Task: estimate the HISS+SOC result for LaScO3 in P21/m.
Answer: mean electron effective mass 0.71 electron masses